Calculated properties

GeSi2O6 [C2] (+3% biaxial strain in the (001) plane) was studied in PBE, where its strain-induced change in total energy equals 4.854 meV per atom and its average in-plane stress (σ_xx + σ_yy)/2 (tensile > 0) equals 2.073 GPa.